Computed values

Q: What does HSEsol give for Sn4SSeTe6 in Pm (on the lattice of Mo4SSeTe6)?
A: The computed energy band gap is 0.00 eV.

Q: What does PBE give for a sheet of WReO6 (+2.4% biaxial strain in its plane) (remark: without LO-TO splitting)?
A: The top zone-centre optical mode is 1034 1/cm.